Computed values

With PBEsol, we obtain for LaTlSe2 in R-3m (remark: without LO-TO splitting) a highest-frequency Γ mode without LO–TO splitting of 153 cm⁻¹.
With HSEsol, we obtain for Ca3PN3 in P4/mmm (on the lattice of Ca3BN3) (remark: without LO-TO splitting) a highest-frequency Γ mode without LO–TO splitting of 1197 cm⁻¹.
Calculations on CsK<sub>3</sub>Au<sub>2</sub>Sb<sub>2</sub> in Pm, No. 6 (on the lattice of CsK3Au2As2) with r²SCAN (remark: without LO-TO splitting) yield a highest-frequency Γ mode without LO–TO splitting of 195 cm⁻¹.
Calculations on Cd3PbSe4 in R3m (on the lattice of Cd3HgSe4) with r²SCAN (remark: without LO-TO splitting) yield a highest-frequency Γ mode without LO–TO splitting of 213 cm⁻¹.
With r²SCAN, we obtain for Ca<sub>4</sub>N<sub>2</sub>ClI in R-3m, No. 166 (remark: without LO-TO splitting) a highest-frequency Γ mode without LO–TO splitting of 492 cm⁻¹.
Calculations on CrSi2-type TaGe<sub>2</sub> (at 20 GPa) with HSE12s (remark: without LO-TO splitting) yield a highest-frequency Γ mode without LO–TO splitting of 296 cm⁻¹.
With PBEsol, we obtain for InCu in P6<sub>3</sub>/mmc, No. 194 (remark: without LO-TO splitting) a highest-frequency Γ mode without LO–TO splitting of 252 cm⁻¹.
With PBEsol, we obtain for BaPdCuAl in R3m, No. 160 (remark: without LO-TO splitting) a highest-frequency Γ mode without LO–TO splitting of 294 cm⁻¹.
Calculations on Ga2SSeTe in Cm with PBEsol (remark: without LO-TO splitting) yield a highest-frequency Γ mode without LO–TO splitting of 319 cm⁻¹.
Calculations on La<sub>4</sub>S<sub>2</sub>TeSeH<sub>4</sub> in C2/m, No. 12 (+2.4% biaxial strain in the (001) plane, other dimensions held) with r²SCAN (remark: without LO-TO splitting) yield a highest-frequency Γ mode without LO–TO splitting of 1029 cm⁻¹.
With B3LYP, we obtain for AlGa<sub>3</sub>Te<sub>6</sub> in P1, No. 1 (remark: without LO-TO splitting) a highest-frequency Γ mode without LO–TO splitting of 332 cm⁻¹.
With PET-OMat-S (machine-learned potential), we obtain for Ag<sub>3</sub>Cu in I4/mmm, No. 139 (remark: without LO-TO splitting) a highest-frequency Γ mode without LO–TO splitting of 172 cm⁻¹.
Calculations on Ba<sub>2</sub>Co<sub>2</sub>RhAuB<sub>4</sub> in C222, No. 21 with PBEsol (remark: without LO-TO splitting) yield a highest-frequency Γ mode without LO–TO splitting of 712 cm⁻¹.
With PBEsol, we obtain for Sn3SeTe2 in P-3m1 (remark: without LO-TO splitting) a highest-frequency Γ mode without LO–TO splitting of 144 cm⁻¹.
Calculations on Cu<sub>2</sub>Ga<sub>2</sub>Se<sub>3</sub>S in C2, No. 5 (at 2 GPa) with HSE06 (remark: without LO-TO splitting) yield a highest-frequency Γ mode without LO–TO splitting of 348 cm⁻¹.
With PET-MAD-S 1.6+D3(BJ) (machine-learned potential), we obtain for InAl<sub>2</sub>P<sub>2</sub>As in P3m1, No. 156 (remark: without LO-TO splitting) a highest-frequency Γ mode without LO–TO splitting of 438 cm⁻¹.